With r2SCAN+rVV10, we obtain for MoS3 in Pnma a computed VBM–CBM gap of 0.86 eV.
With N12, we obtain for CdCs₂F₆K in C2/m a computed VBM–CBM gap of 0.00 eV.
Calculations on Ba₂CuGe₆Ir in Amm2 with HSE06 yield a computed VBM–CBM gap of 0.00 eV.
Calculations on Ca₂MgRh₃ in R3̄m with HSE06 yield a computed VBM–CBM gap of 0.00 eV.
With EV93, we obtain for InSbGeSe4 in R3m a computed VBM–CBM gap of 0.79 eV.
With GGA-PBEsol, we obtain for AlAuSe₂ in R3̄m a computed VBM–CBM gap of 0.94 eV.
With HSE06, we obtain for ordered In₀.₅Ga₀.₅YN₂ in R3m ([112̄0] axis strained uniaxially by +2.4%) a computed VBM–CBM gap of 1.63 eV.
Experimentally, AgInSe2 (I-42d) has a band gap of 1.24 eV (chalcopyrite, direct). With MS-PBEl, we obtain for tetragonal silver indium diselenide a computed VBM–CBM gap of 0.16 eV.